Calculated properties

Al (aluminum), (110) face, slab thickness = 9.9 Å by PBE → density of states within about 0.2 eV of the Fermi level 0.513 states/eV per atom
Hf2TiGeO8 (Pmmm) by PBEsol (remark: doubtful: it includes the strain energy of another functional's geometry) → energy of formation -2.9 eV per atom
HfO2 (hafnia) (P42/nmc) by rSCAN (remark: doubtful: it includes the strain energy of another functional's geometry) → energy of formation -3.8 eV per atom [experiment: HfO2 (monoclinic, P21/c): formation enthalpy -1144.7 kJ/mol, or -3.9547 eV/atom (298 K)]
MgSiP2 (Pna21), (010) surface, 12.1 Å film by HSE06 → electron affinity 3.7 eV
TiMoAl4 (Amm2), Si substitutional on Al (Si_{Al}) (site 3 of 4), 1 of 24 replaced by r2SCAN+rVV10 (remark: doubtful: it includes the strain energy of another functional's geometry) → substitution energy 0.1 eV
PbLi2Sn (Fm-3m), (110) face, slab thickness = 9.9 Å by PBE → mean distance to the nearest neighbour 3.002 Å, distance between the film's outermost nuclei 7.743 Å, shortest distance between two atoms 2.949 Å
Ta2NbN3, (10-10) film, about 9 Å thick (on the ordered crystal's own axes), with C for the outermost N by PBEsol → density of states within about 0.2 eV of the Fermi level 0.425 states/eV per atom
HfTa2C3 (P-3m1), (10-10) face, slab thickness = 11.0 Å by PBE → theoretical band gap 0.0 eV